Relaxed structures from a DFT study of Sb on As's site at the Ga core of the 30° Shockley partial in GaAs (F-43m)

They can include metastable forms and reference structures, such as a clean host or a free molecule. Learned potentials proposed many of the starting structures, and made any amorphous part.

The defect in the dipole's cell (As287Ga288Sb, charge +2), relaxed in r2SCAN:
576
Lattice="21.4436 -19.6645 0.9696 20.3312 19.6645 -0.8532 0 0 16.0337" pbc="T T T"
As 12.501 9.384 -0.347
Ga 28.722 10.222 -0.291
As 17.196 6.129 -0.182
Ga 26.445 6.951 -0.191
As 19.487 9.394 -0.166
As 26.423 9.396 -0.207
Ga 14.83 10.207 -0.235
Ga 21.802 10.209 -0.158
As 14.855 12.673 -0.215
Ga 24.113 13.479 -0.155
As 21.908 2.851 -0.063
Ga 17.261 3.679 -0.114
Ga 24.205 3.676 -0.08
As 24.147 6.125 -0.145
Ga 19.513 6.941 -0.148
As 21.804 12.662 -0.129
Ga 17.189 13.483 -0.141
As 17.264 15.942 -0.054
As 24.137 15.932 -0.084
Ga 19.592 16.778 -0.03
As 12.972 -0.46 0.142
Ga 15.218 0.41 0.056
Ga 22.03 0.401 0.055
Ga 12.989 -2.919 0.286
Ga 26.821 -2.874 0.276
As 29.29 -6.954 0.415
Ga 10.73 -6.304 0.466
Ga 31.617 -6.104 0.512
As 10.759 -3.897 0.473
As 31.643 -3.612 0.463
As 8.394 -7.01 0.59
Ga 6.101 -2.903 0.714
Ga 34.005 -2.806 0.852
As 6.138 -0.43 0.851
Ga 3.901 0.441 0.953
As 41.209 -0.42 1.077
Ga 38.921 0.422 1.134
As 34.142 -0.353 1.23
As 4.222 2.882 1.195
Ga 6.584 3.68 1.263
As 6.638 6.138 1.368
Ga 34.487 3.774 1.502
As 34.529 6.207 1.532
Ga 8.984 6.917 1.559
Ga 11.33 10.234 1.624
As 11.429 2.802 1.683
As 32.189 3.01 1.69
As 13.693 6.118 1.727
Ga 29.893 7.021 1.691
As 29.889 9.452 1.698
As 9.581 -0.624 1.761
Ga 13.746 3.664 1.802
As 27.611 6.155 1.807
Ga 16.018 6.939 1.807
As 16.003 9.397 1.781
As 22.959 9.391 1.843
Ga 18.326 10.209 1.836
Ga 25.265 10.209 1.806
As 25.261 12.657 1.832
As 18.433 2.855 1.916
As 25.368 2.86 1.931
Ga 20.741 3.672 1.93
Ga 27.651 3.708 1.89
As 20.678 6.124 1.866
Ga 22.986 6.94 1.86
As 18.341 12.666 1.865
Ga 20.661 13.486 1.886
Ga 23.031 16.774 1.95
As 30.033 -0.412 2.011
As 20.716 15.942 1.965
As 16.284 -0.418 2.116
As 23.202 -0.423 2.071
Ga 11.767 0.39 2.076
Ga 18.581 0.408 2.076
Ga 25.488 0.41 2.054
As 18.733 -16.784 2.194
Ga 21.05 -15.953 2.163
As 21.109 -13.501 2.244
As 21.033 -3.688 2.199
Ga 16.411 -2.868 2.217
Ga 23.338 -2.874 2.21
Ga 16.505 -12.656 2.306
Ga 23.431 -12.686 2.257
As 16.504 -10.211 2.33
As 23.45 -10.23 2.289
Ga 18.815 -9.401 2.288
Ga 25.775 -9.422 2.335
As 18.789 -6.951 2.273
As 25.764 -6.964 2.313
Ga 14.158 -6.153 2.349
Ga 21.1 -6.139 2.261
As 14.118 -3.702 2.305
As 28.04 -3.689 2.304
Ga 28.087 -6.148 2.389
Ga 9.557 -3.011 2.404
Ga 30.357 -2.837 2.365
Ga 32.16 0.665 2.371
As 30.45 -10.27 2.489
Ga 11.875 -9.428 2.465
As 11.863 -6.991 2.493
As 32.795 -6.95 2.546
Ga 7.234 -6.202 2.61
Ga 35.135 -6.159 2.747
As 7.252 -3.759 2.664
Ga 7.49 0.41 2.741
As 35.195 -3.695 2.826
Ga 37.552 -2.89 2.92
As 2.832 -0.426 2.961
Ga 0.552 0.423 3.012
As 37.782 -0.433 3.118
Ga 35.507 0.384 3.194
As 7.796 2.821 3.256
As 35.621 2.867 3.441
Ga 10.171 3.577 3.609
As 10.165 6.062 3.596
Ga 33.378 7.009 3.555
Ga 31.073 3.865 3.701
As 31.05 6.274 3.684
Ga 12.494 6.917 3.702
As 12.497 9.393 3.652
Ga 28.73 10.237 3.722
As 14.931 2.846 3.848
As 17.191 6.123 3.828
Ga 26.45 6.966 3.813
As 19.489 9.393 3.843
As 26.427 9.412 3.802
Ga 14.828 10.209 3.772
As 14.85 12.673 3.792
As 21.912 2.855 3.947
As 28.837 2.873 3.861
Ga 17.253 3.669 3.9
Ga 24.207 3.68 3.926
As 24.153 6.131 3.864
Ga 19.51 6.938 3.862
Ga 21.805 10.211 3.851
As 21.816 12.668 3.879
Ga 17.182 13.481 3.871
Ga 24.129 13.489 3.854
As 24.183 15.946 3.923
Ga 28.906 0.396 4.027
As 17.241 15.939 3.952
Ga 19.57 16.773 3.98
As 19.766 -0.418 4.077
As 26.629 -0.423 4.085
Ga 15.062 0.404 4.09
Ga 22.056 0.407 4.066
As 22.189 -16.782 4.159
Ga 17.586 -15.95 4.214
Ga 24.519 -15.954 4.175
As 17.575 -3.689 4.22
As 24.523 -3.695 4.23
Ga 19.872 -2.868 4.192
As 12.737 -0.438 4.198
As 17.645 -13.496 4.288
As 24.587 -13.5 4.264
Ga 19.958 -12.677 4.256
Ga 26.92 -12.692 4.331
As 19.968 -10.223 4.288
Ga 15.353 -9.402 4.346
Ga 22.286 -9.411 4.289
As 15.33 -6.958 4.338
As 22.265 -6.957 4.273
Ga 17.633 -6.139 4.279
Ga 24.584 -6.149 4.301
Ga 12.942 -2.885 4.298
Ga 26.836 -2.871 4.269
As 13.051 -10.227 4.434
As 26.951 -10.229 4.353
As 29.297 -6.943 4.415
As 31.66 -3.593 4.409
Ga 29.285 -9.42 4.464
Ga 10.671 -6.135 4.484
Ga 31.626 -6.084 4.508
As 10.638 -3.659 4.497
As 8.383 -6.985 4.603
Ga 6.172 -2.906 4.717
Ga 34.042 -2.857 4.831
As 6.41 -0.442 4.812
Ga 4.084 0.415 4.931
Ga 32.257 0.659 4.869
As 41.165 -0.427 5.105
As 34.383 -0.432 5.217
Ga 38.891 0.423 5.159
As 4.249 2.87 5.195
Ga 6.599 3.67 5.257
As 6.648 6.132 5.364
Ga 34.518 3.777 5.459
As 34.542 6.21 5.531
As 32.239 2.987 5.636
Ga 8.988 6.917 5.56
Ga 11.329 10.237 5.627
As 11.387 2.779 5.714
As 13.681 6.1 5.733
Ga 29.893 7.024 5.706
As 29.889 9.454 5.715
Ga 13.726 3.639 5.816
Ga 27.656 3.705 5.835
As 27.612 6.154 5.807
Ga 16.009 6.93 5.815
As 15.998 9.391 5.788
Ga 18.324 10.205 5.843
Ga 25.263 10.205 5.817
As 25.255 12.651 5.848
As 18.438 2.856 5.923
As 25.373 2.861 5.935
Ga 20.744 3.674 5.938
As 20.679 6.125 5.875
Ga 22.986 6.94 5.866
As 22.957 9.39 5.853
As 18.343 12.663 5.871
Ga 20.663 13.486 5.89
Ga 23.037 16.781 5.943
As 30.256 -0.346 5.989
As 20.722 15.943 5.961
As 16.306 -0.423 6.066
As 23.204 -0.42 6.096
Ga 18.595 0.408 6.053
Ga 25.492 0.41 6.072
As 18.727 -16.782 6.197
Ga 21.044 -15.949 6.172
As 21.036 -3.686 6.209
Ga 16.412 -2.872 6.213
Ga 23.342 -2.872 6.211
As 21.108 -13.496 6.252
Ga 16.515 -12.652 6.306
Ga 23.429 -12.676 6.266
As 16.509 -10.207 6.341
As 23.453 -10.221 6.296
Ga 18.819 -9.398 6.298
Ga 25.78 -9.412 6.344
As 25.775 -6.952 6.319
As 18.791 -6.948 6.287
Ga 14.163 -6.156 6.343
Ga 21.102 -6.138 6.272
As 14.12 -3.707 6.285
As 28.071 -3.665 6.296
Ga 30.392 -2.793 6.308
Ga 11.628 0.379 6.271
Ga 11.876 -9.43 6.435
As 11.866 -6.994 6.433
Ga 28.102 -6.131 6.387
As 30.452 -10.27 6.493
As 32.792 -6.947 6.548
Ga 7.227 -6.213 6.635
Ga 9.524 -3.009 6.623
As 7.226 -3.775 6.713
Ga 35.135 -6.172 6.762
As 35.192 -3.709 6.842
Ga 37.545 -2.89 6.936
As 2.862 -0.417 6.909
Ga 7.349 0.429 6.942
Ga 0.573 0.424 6.982
As 37.759 -0.428 7.162
Ga 35.502 0.459 7.206
As 9.516 -0.617 7.253
As 7.759 2.847 7.284
As 35.628 2.909 7.437
Ga 33.38 7.022 7.547
Ga 10.149 3.593 7.63
Ga 31.07 3.779 7.638
As 10.156 6.071 7.606
As 12.501 9.382 7.649
As 31.075 6.214 7.677
Ga 12.492 6.912 7.706
Ga 28.722 10.222 7.736
As 17.194 6.131 7.836
Ga 26.448 6.95 7.817
As 26.423 9.396 7.811
Ga 14.83 10.204 7.781
As 14.856 12.67 7.803
Ga 28.999 0.477 7.937
As 14.949 2.847 7.855
As 28.815 2.911 7.851
Ga 17.259 3.68 7.904
Ga 24.208 3.677 7.928
As 24.148 6.127 7.873
Ga 19.512 6.942 7.87
As 19.486 9.395 7.853
Ga 21.801 10.209 7.86
As 21.804 12.663 7.89
Ga 17.189 13.481 7.877
Ga 24.113 13.48 7.864
As 24.137 15.932 7.935
As 21.911 2.852 7.956
As 17.267 15.942 7.95
Ga 19.595 16.777 7.983
As 19.733 -0.414 8.093
As 26.719 -0.412 8.066
Ga 15.215 0.41 8.074
Ga 22.034 0.402 8.08
As 22.194 -16.782 8.16
Ga 24.526 -15.957 8.175
Ga 17.607 -15.941 8.222
As 17.564 -3.683 8.231
As 24.53 -3.686 8.229
Ga 19.868 -2.865 8.201
As 12.97 -0.46 8.16
As 17.65 -13.489 8.295
As 24.589 -13.503 8.264
Ga 19.963 -12.673 8.266
Ga 26.925 -12.703 8.333
As 19.974 -10.22 8.296
Ga 22.291 -9.407 8.298
As 15.316 -6.952 8.349
As 22.275 -6.952 8.281
Ga 17.624 -6.134 8.289
Ga 24.594 -6.143 8.306
Ga 12.988 -2.919 8.304
Ga 26.842 -2.868 8.251
As 13.032 -10.202 8.439
As 26.952 -10.238 8.359
Ga 15.344 -9.399 8.353
As 29.292 -6.951 8.419
As 31.635 -3.606 8.375
Ga 29.285 -9.43 8.471
Ga 10.73 -6.303 8.485
Ga 31.617 -6.102 8.515
As 10.758 -3.896 8.492
As 8.394 -7.01 8.614
Ga 6.101 -2.902 8.733
Ga 33.999 -2.893 8.832
As 6.138 -0.43 8.871
Ga 3.9 0.44 8.976
As 41.211 -0.423 9.111
As 34.283 -0.425 9.164
Ga 38.926 0.423 9.168
As 4.22 2.881 9.214
Ga 6.583 3.678 9.28
As 6.636 6.135 9.384
Ga 34.549 3.796 9.465
As 34.539 6.222 9.53
Ga 32.214 0.672 9.58
Ga 8.982 6.913 9.575
Ga 11.336 10.21 9.625
As 11.428 2.803 9.7
As 32.231 3.05 9.671
As 13.69 6.121 9.74
Ga 29.909 6.992 9.7
As 29.896 9.43 9.718
As 9.581 -0.624 9.778
Ga 13.744 3.666 9.817
As 27.618 6.151 9.817
Ga 16.016 6.94 9.824
As 16 9.398 9.8
Ga 25.265 10.207 9.823
As 25.261 12.656 9.85
As 18.433 2.856 9.932
As 25.375 2.858 9.94
Ga 20.741 3.674 9.945
Ga 27.652 3.706 9.859
As 20.676 6.125 9.883
Ga 22.985 6.941 9.875
As 22.958 9.392 9.86
Ga 18.324 10.21 9.854
As 18.34 12.668 9.884
Ga 20.66 13.486 9.904
As 30.115 -0.37 10.038
As 20.712 15.942 9.983
Ga 23.029 16.774 9.968
As 16.281 -0.417 10.133
As 23.236 -0.419 10.085
Ga 11.766 0.391 10.093
Ga 18.577 0.408 10.093
Ga 25.535 0.41 10.053
As 18.737 -16.78 10.208
Ga 21.055 -15.952 10.181
As 21.048 -3.683 10.213
Ga 16.411 -2.868 10.235
Ga 23.358 -2.87 10.219
As 21.111 -13.498 10.26
Ga 23.433 -12.684 10.274
Ga 16.52 -12.649 10.313
As 16.509 -10.206 10.344
As 23.453 -10.227 10.304
Ga 18.821 -9.397 10.303
As 25.772 -6.958 10.328
As 18.795 -6.947 10.29
Ga 21.107 -6.135 10.276
As 14.118 -3.704 10.323
As 28.032 -3.679 10.291
Ga 30.332 -2.821 10.253
Ga 25.778 -9.419 10.351
Ga 14.158 -6.156 10.366
Ga 28.1 -6.15 10.396
Ga 9.556 -3.011 10.422
As 30.449 -10.276 10.504
Ga 11.877 -9.434 10.479
As 11.863 -6.995 10.51
As 32.802 -6.984 10.541
Ga 7.233 -6.2 10.63
As 7.251 -3.758 10.683
Ga 35.135 -6.171 10.769
As 35.216 -3.697 10.834
Ga 7.492 0.41 10.759
Ga 37.56 -2.894 10.923
As 2.829 -0.427 10.985
Ga 0.549 0.422 11.041
As 37.721 -0.423 11.142
Ga 35.466 0.49 11.199
As 7.797 2.821 11.274
As 35.624 2.93 11.453
Ga 10.171 3.577 11.626
As 10.164 6.062 11.613
Ga 33.391 6.995 11.567
Ga 31.038 3.796 11.71
As 31.072 6.22 11.698
Ga 12.494 6.915 11.719
As 12.495 9.39 11.67
Ga 28.733 10.228 11.735
As 17.189 6.123 11.845
Ga 26.451 6.96 11.826
As 26.429 9.406 11.817
Ga 14.825 10.208 11.792
As 14.849 12.677 11.816
As 14.928 2.849 11.865
As 28.798 2.899 11.883
Ga 17.252 3.669 11.916
Ga 24.209 3.68 11.936
As 24.153 6.13 11.878
Ga 19.508 6.939 11.879
As 19.488 9.394 11.86
Ga 21.804 10.211 11.868
As 21.816 12.667 11.896
Ga 17.181 13.488 11.888
Ga 24.129 13.488 11.871
As 24.182 15.946 11.94
As 21.914 2.854 11.959
As 17.235 15.949 11.971
Ga 19.566 16.775 11.998
As 19.77 -0.419 12.087
As 26.681 -0.422 12.097
Ga 15.059 0.406 12.106
Ga 22.061 0.405 12.07
Ga 28.945 0.466 12.053
As 22.185 -16.784 12.179
Ga 24.516 -15.958 12.194
Ga 17.615 -15.935 12.231
As 17.579 -3.69 12.235
As 24.54 -3.688 12.246
Ga 19.879 -2.869 12.206
As 12.735 -0.439 12.215
As 17.648 -13.485 12.306
As 24.581 -13.506 12.282
Ga 19.964 -12.671 12.274
Ga 26.913 -12.703 12.348
As 19.972 -10.218 12.305
Ga 22.29 -9.407 12.306
As 22.272 -6.952 12.29
Ga 17.634 -6.141 12.295
Ga 24.593 -6.146 12.317
Ga 12.942 -2.886 12.315
Ga 26.859 -2.874 12.284
As 13.05 -10.239 12.448
As 26.938 -10.245 12.37
Ga 15.353 -9.408 12.362
As 15.329 -6.963 12.354
As 29.274 -6.981 12.435
Sb 31.647 -3.608 12.425
Ga 29.269 -9.449 12.482
Ga 31.625 -6.236 12.533
Ga 10.671 -6.139 12.501
As 10.638 -3.662 12.514
As 8.384 -6.992 12.618
Ga 6.171 -2.904 12.735
As 6.413 -0.441 12.829
Ga 34.131 -2.844 12.871
Ga 4.088 0.414 12.948
As 41.133 -0.423 13.123
As 34.302 -0.383 13.2
Ga 38.849 0.428 13.188
As 4.25 2.869 13.212
Ga 6.599 3.669 13.274
As 6.646 6.129 13.382
Ga 34.541 3.786 13.508
As 34.536 6.215 13.56
Ga 8.987 6.913 13.579
Ga 32.206 0.658 13.691
As 11.387 2.78 13.731
As 32.221 3.042 13.711
Ga 29.9 7.001 13.722
As 29.893 9.436 13.722
Ga 11.335 10.213 13.66
Ga 13.725 3.642 13.835
As 13.679 6.104 13.755
As 27.61 6.157 13.826
Ga 16.008 6.93 13.833
As 15.997 9.391 13.806
Ga 25.263 10.203 13.832
As 18.438 2.855 13.937
Ga 27.635 3.714 13.892
As 20.679 6.123 13.889
Ga 22.986 6.939 13.882
As 22.957 9.389 13.868
Ga 18.323 10.207 13.859
As 25.256 12.649 13.863
As 18.341 12.665 13.886
Ga 20.662 13.487 13.906
As 25.362 2.858 13.95
Ga 20.745 3.672 13.952
As 20.718 15.943 13.979
Ga 23.034 16.781 13.959
As 16.306 -0.423 14.08
As 23.202 -0.424 14.098
As 30.107 -0.391 14.118
Ga 18.596 0.407 14.064
Ga 25.488 0.408 14.08
As 18.719 -16.779 14.224
Ga 21.042 -15.95 14.193
As 21.041 -3.687 14.225
Ga 16.412 -2.874 14.227
Ga 23.349 -2.874 14.229
As 21.104 -13.497 14.271
Ga 16.516 -12.653 14.33
Ga 23.426 -12.679 14.285
As 23.449 -10.224 14.315
Ga 18.818 -9.399 14.316
As 25.77 -6.958 14.339
As 18.79 -6.95 14.303
Ga 21.102 -6.139 14.288
As 14.12 -3.71 14.3
As 28.029 -3.681 14.349
Ga 11.629 0.38 14.289
As 16.506 -10.209 14.36
Ga 25.776 -9.419 14.364
As 11.866 -7.001 14.449
Ga 14.163 -6.16 14.359
Ga 28.099 -6.151 14.418
As 30.45 -10.276 14.513
Ga 11.877 -9.439 14.453
Ga 30.335 -2.839 14.497
As 32.798 -6.98 14.592
Ga 7.227 -6.213 14.647
Ga 9.524 -3.01 14.639
As 7.226 -3.775 14.728
Ga 35.13 -6.161 14.782
As 35.204 -3.687 14.901
As 2.86 -0.417 14.919
Ga 37.548 -2.885 14.969
Ga 0.57 0.423 14.99
Ga 7.352 0.43 14.958
As 37.684 -0.416 15.181
As 9.518 -0.618 15.269
Ga 35.408 0.48 15.316
As 7.76 2.848 15.302
As 35.611 2.924 15.497
Ga 10.15 3.594 15.649
As 10.156 6.072 15.625
Ga 33.373 7.017 15.589
As 31.062 6.221 15.709
Ga 12.492 6.913 15.733
Ga 31.038 3.79 15.761
As 14.95 2.847 15.871
As 28.785 2.912 15.897
As 19.73 -0.416 16.103
As 26.645 -0.421 16.095
Ga 28.898 0.478 16.07
As 22.193 -16.784 16.177
Ga 24.526 -15.958 16.191
As 17.563 -3.685 16.245
Ga 19.866 -2.867 16.215
Ga 17.598 -15.94 16.252
As 17.644 -13.489 16.321
As 24.588 -13.504 16.281
Ga 19.959 -12.675 16.286
Ga 26.924 -12.704 16.35
As 19.97 -10.223 16.315
Ga 22.287 -9.411 16.317
As 22.268 -6.957 16.299
Ga 17.623 -6.136 16.306
Ga 24.586 -6.149 16.327
As 24.514 -3.694 16.262
As 26.95 -10.24 16.377
Ga 15.342 -9.401 16.374
As 15.315 -6.954 16.366
As 13.029 -10.206 16.46
Ga 29.283 -9.432 16.49
